crystal & space group & system & theory & remark & result \\
\hline
gas-phase ion-pair formation e⁻ + AlH(NMe2) → AlH⁻ + NMe2⁺ (rearranged) + e⁻ & - & - & PBE0-D3(BJ)//ωB97X-D3(BJ) & not checked against measurements & thermochemical threshold energy at 0 K 8.08 eV \\
amorphous gallium zinc oxide (5:1 Ga:Zn) with one O replaced by F & - & 3-fold O site, pre-defect bonds to Ga of 1.83/1.84/1.92 Å & HSE06 (relaxed in HSE06) & a learned potential made the glass; not checked against measurements; one site in one model; one of its charges may have a lower form; the ion has left its site, so it's more like an interstitial near a neutral vacancy; includes a lasting rearrangement of the glass & transition level below conduction band (+1/-1) 0.21 eV \\
adsorbed Al(CH$_{3}$)$_{2}$Cl on Al-terminated RuAl(100) carrying 13.0 pre-adsorbed F per nm² & - & slab cell with a surface area of 1.07 nm² & RPBE//rev-vdW-DF2 & the same calculation in rev-vdW-DF2 missed its lab check on clean surfaces; the surface itself rearranges; the layer rearranges into a higher form than its reference, and a lower one may exist; an adsorbed state may be short-lived & adsorption energy (negative if bound) -0.26 eV \\
copper & Fm$\bar{3}$m & substitutional-interstitial Ge-O pair (Ge on the Cu site), 108-site cell, 1.82 Å separation, no common host neighbours, O with 3 Cu neighbours & RPBE on rescaled r2SCAN geometries & not checked against measurements & binding energy (positive if they attract) -0.083 eV \\
reaction Rh(MeCp)(chd)* → Rh(chd)* + (MeCp)* on Rh(111) precovered with 7.6 CO per nm² & - & 1.57 nm² cell, chd: 1,3-cyclohexadiene & rev-vdW-DF2 & this method missed its lab check on clean surfaces' barriers; the clean surface's value is doubtful; the saddle is mainly another motion than the bond's breaking & energy of the transition state less that on the clean surface, both relative to the gas -0.71 eV \\
aqueous conversion of [La(C3H3O4)(H2O)8]²⁺ (tricapped trigonal prismatic, singlet, ligand bound by 1 carboxyl O, protonated at carboxyl O) to [La(C3H3O4)(H2O)7]²⁺ (capped square antiprismatic, singlet, ligand bound by 2 carboxyl O, protonated at carboxyl O) & - & balanced by liquid water; ligand, in any protonation state: malonate & ωB97M-V/SMD//B3LYP-D4 with no outer waters & not checked against measurements & standard Gibbs energy change at 25 °C -8.7 kJ/mol \\
Si–Ge bond cleavage in SiH$_{2}$(GeH$_{3}$)-GeH$_{3}$ (a cluster model of SiGe) by NH$_{2}$O⁻ in aqueous solution & - & 3 extra explicit H2O, [etchant] = 1 M, associative pathway & LC-ωPBE-D3(BJ)/SMD//B3LYP-D4 & this method missed its lab check; ωB97M-V's barriers for Ge and SiGe are far above those from measured etch rates & Gibbs energy barrier at 25 °C (largest rise from the reactants or any minimum reached first) 48.0 kJ/mol; log10 of the Eyring rate per bond in s⁻¹ (25 °C, 1 mol/L of etchant) 4.4 \\
hexafluoroacetylacetone (enol) adsorbed on fluorinated bixbyite Y2O3(111), with 3.1 bridging F per nm² & - & molecular adsorption, coverage 0.52 nm⁻² & r2SCAN+rVV10 & not checked against measurements; at best metastable, as a reacted form is lower in r2SCAN+rVV10 & adsorption energy (negative if bound) -2.64 eV \\
the reaction Ti(CH3)Cl3* → Ti(CH3)Cl2* + Cl* on Si-terminated C54-TiSi2(111) precovered with 17.6 Ti per nm² & - & 1.36 nm² cell & optB88-vdW//rev-vdW-DF2 & the same calculation in rev-vdW-DF2 missed its lab check on clean surfaces' barriers; the program warned about an electronic state; the clean surface's value is doubtful & energy of the transition state less that on the clean surface, both relative to the gas -4.99 eV \\
amorphous Ga-Zn-O with Ga:Zn = 1:1 & - & O atom (bonded to 1 Ga and 3 Zn; 3.96 Å from the defect) at an O vacancy (charge 0; the missing O was bonded to 2 Ga and 1 Zn; nearest metals Zn at 1.4 Å, Ga at 1.7 Å, Ga at 3.0 Å, Ga at 3.1 Å and Ga at 3.4 Å) & HSE06 on r2SCAN geometries & such values missed their lab check; a learned potential made the glass & quadrupole coupling C_Q of ¹⁷O -2.63 MHz \\
bare W(110) facet & - & reaction GaMe3 → GaMe2* + Me* (dissociative adsorption), in-plane supercell area 1.13 nm² & rev-vdW-DF2//r2SCAN+rVV10 & not checked against measurements & adsorption energy before reaction (negative if bound) -1.65 eV; reaction energy (from the separated reactants to the product) -2.60 eV; reaction energy (from the separated reactants to the product, at the best site found) -2.68 eV \\
β-Ga2O3 & C2/m & F on O's site next to Fe on Ga's site, charge 0, spin 2, on the O site with 3 Ga at a mean 1.91 Å and the Ga site with 6 O at a mean 2.00 Å, about C1 symmetry, nucleus: O with 3 Ga at 1.86 to 2.01 Å and 1 Fe at 2.19 Å, 2.19 Å from the atom with the most spin, mean of 2 alike & DD-PBE0 on HSE06 geometries & - & isotropic ¹⁷O hyperfine coupling a -9.21 MHz; axial ¹⁷O hyperfine coupling b (A∥ = a + 2b) -1.73 MHz; net spin on the atom (in its Voronoi cell) 0.041 electrons \\
clean NiSi(010) slab (Miller indices referred to the Pnma cell with b shortest) & - & O atom (bonded to S, and to Si of the surface; one of 2 alike) of intact adsorbed SO2, adsorbate coverage of 0.89 per nm² & RPBE ΔSCF on r2SCAN+rVV10 geometries & its lab check passed, but had no case like this; the thin slab distorts; the surface is metastable, as it has a lower form & core-level O 1s binding energy (from the Fermi level, calibrated to one measured line) 531.55 eV \\
fourth intermediate in the aqueous cleavage of the Si-O bond of SiF3-OAl(OH)3⁻ (a cluster model of a silicate of Al) by water (helped by H3PO4) & - & 3 further explicit waters, etchant at 1 mol/L, associative path; at this point: adduct & ωB97M-V/SMD//B3LYP-D4 & - & Si-O Wiberg bond order (bond to the leaving group) 0.46; intrinsic atomic orbital charge on the central Si 1.93 e; intrinsic atomic orbital charge on the leaving O -0.86 e \\
niobium nitride & P$\bar{6}$m2 & Cl$_{\mathrm{i}}$ defect, Cl pushes one N aside and takes its lattice position, Cl$_{2}$ atmosphere at 1 bar, barring compound formation & RPBE on rescaled r2SCAN geometries & not checked against measurements; the small cell strains the interstitial, raising its energy & log10 of the solubility in Cl atoms per host atom (100 °C) -114.0; log10 of the solubility in Cl atoms per host atom (400 °C) -65.3; log10 of the solubility in Cl atoms per host atom (800 °C) -42.6 \\
reaction SiH2Cl2* → SiH2Cl* + Cl* on Ni-terminated δ-Ni2Si(100) (axes b < a < c) precovered with 5.7 Cl per nm² & - & slab cell with a surface area of 1.05 nm² & RPBE//rev-vdW-DF2 & not checked against measurements; the layer rearranges into a higher form than its reference, and a lower one may exist & reaction energy (each species adsorbed separately) 0.02 eV \\
O vacancy near the nitrided SiO$_{2}$/4H-SiC interface (polar faces) & - & 5.6 Å into the amorphous SiO2 from interface 1, the Si face, (0001), of 4H-SiC against nitrided SiO2, total charge 0, reaction: Si-Si + HF → Si-F + H-Si & HSE06 + transition-state theory with a kT/h prefactor & one path at one site in one model; an end point may not be fully relaxed; may include a change elsewhere in the stack; more than one step, with one saddle converged; not checked against measurements & log10 of the zero-point-corrected forward rate per second (at 125 °C) -4.8; log10 of the zero-point-corrected forward rate per second (at 400 °C) 2.7; log10 of the zero-point-corrected reverse rate per second (at 125 °C) -37.9; log10 of the zero-point-corrected reverse rate per second (at 400 °C) -16.9 \\
transformation of HF plus Ge(GeH$_{3}$)$_{2}$(OGeH$_{3}$)$_{2}$ into GeF(GeH$_{3}$)(OGeH$_{3}$)$_{2}$ plus GeH$_{4}$ under aqueous conditions & - & un-ionized molecules at 1 M in pure water, without explicit solvation & ωB97M-V/SMD//B3LYP-D4 & checked against only a few measurements; the continuum hydrates HF too weakly & Gibbs energy of reaction at 25 °C -58.3 kJ/mol; electronic energy of reaction -49.3 kJ/mol \\
α-quartz silica & P3$_{2}$21 & Li$_{\mathrm{i}}$-Mg$_{\mathrm{Si}}$, net spin moment: 1 μB for charge 0, 0 μB for charge -1 & DD-r2SCAN & from an extrapolated curve; such barriers missed their lab check, and real ones can be far lower & classical capture barrier from the configuration-coordinate curves (hole capture at charge -1) 1.04 eV \\
wurtzite aluminum nitride & - & Zn$_{\mathrm{Al}}$-Mg$_{\mathrm{Al}}$, Q = -1, S = 1/2, point group ~Cs & HSE & - & net spin on all the Al atoms 0.00 electrons; net spin on all the Mg atoms 0.01 electrons; net spin on all the N atoms 0.94 electrons; net spin on all the Zn atoms 0.05 electrons \\
Si(100)(2×1) with Cl–Si–Si–Cl dimers after replacement of Cl by F to a coverage of 0.8 × 10¹⁴ atoms/cm² & - & recoil ejection of SiF from the surface, single trajectory, recoil energy 8.288 eV, whole SiF group kicked along the outward surface normal, 3 Si–Si bonds to the surface, group's Si atom 1.95 Å below the topmost atom, 1.18 nm² cell, 0 K & r2SCAN molecular dynamics & - & greatest force pulling the SiF back 4.81 eV/Å; rise of the SiF at the greatest force 1.18 Å; angle of its flight from the normal (as the SiF comes clear) 16 degrees; kinetic energy of its lateral motion (as the SiF comes clear) 0.06 eV; kinetic energy of its rotation and vibration (as the SiF comes clear) 0.16 eV; kinetic energy of the slab (as the SiF comes clear) 0.62 eV \\
second intermediate in the aqueous cleavage of the Hf-O bond of Hf(OSiH3)2(OH)-OSiH3 (a cluster model of a silicate of Hf) by H2O2 (keeping its O-O bond) & - & 3 further explicit waters, etchant at 1 mol/L, a path on which the metal first binds the new group; at this point: with the bond whole and a new group other than water on the metal & ωB97M-V/SMD//B3LYP-D4 & - & Hf-O Wiberg bond order (bond to the leaving group) 0.30; intrinsic atomic orbital charge on the central Hf 1.65 e; intrinsic atomic orbital charge on the leaving O -0.84 e \\
near-interfacial O vacancy in the Al$_{2}$O$_{3}$/InAs(001) heterostructure (In-terminated substrate) & - & 3.2 Å into the amorphous Al2O3 from interface 2, the lower cation-terminated (001) face of InAs against Al2O3, at a site bonded to 3 Al, Fermi level at the VBM of InAs, against O2 molecules & r²SCAN & one site in one model; a nearby site is lower; a lower state of another sort isn't counted; not checked against measurements & formation energy (charge 0) 6.47 eV \\
HfO2 & Pca21 & N on O's site next to N on O's site, charge -1, spin 1/2, on the O site with 3 Hf at a mean 2.10 Å and the O site with 4 Hf at a mean 2.18 Å, about C1 symmetry, nucleus: Hf with 6 O at 2.02 to 2.24 Å and 1 N at 2.17 Å, 2.17 Å from the atom with the most spin & PBEsol on HSE06 geometries & this charge is never the stable one; the electron may be partly the host's own; the isotropic part lacks core polarization & isotropic ¹⁷⁷Hf hyperfine coupling a -15.7 MHz; axial ¹⁷⁷Hf hyperfine coupling b (A∥ = a + 2b) -0.52 MHz \\